DFT results

PBEsol gives a nanosheet of Hf₃ZrSe₇Te (in-plane ε_xx = ε_yy = +1.2%) an IP of 5.12 eV.
LDA gives a nanosheet of PbSe an IP of 4.52 eV.